[M05-2X] Sc3AlN4 (No. 65), -1% biaxial strain in the (001) plane: calculated lowest direct band-gap energy E_dir = 4.087 eV